DFT results

1. O substituting for N at the Σ3 (111)[1-10] symmetric tilt grain boundary in rock-salt TiN, one solute atom per 0.70 nm²: r²SCAN (remark: not checked against measurements) minimum segregation energy over all sites, relative to a substitutional site in bulk TiN (negative if bound) -0.09 eV